AsIRa2 (space group R-3m), under uniaxial strain of -1% in the [11-20] direction
functional: DFT-PBEsol
remark: doubtful
static permittivity: 13.7